gaseous CF3OCF=CF2 (name: perfluoro(methyl vinyl ether)) was studied in binary-encounter-Bethe (BEB) theory on G0W0 levels//ωB97X-D3(BJ) (remark: not checked against measurements), where its Maxwellian electron-impact ionization rate coefficient at Te = 2 eV equals 6.4e-17 m³/s, its Maxwellian electron-impact ionization rate coefficient at Te = 3 eV equals 7e-16 m³/s, its Maxwellian electron-impact ionization rate coefficient at Te = 5 eV equals 6.6e-15 m³/s and its Maxwellian electron-impact ionization rate coefficient at Te = 10 eV equals 5.1e-14 m³/s.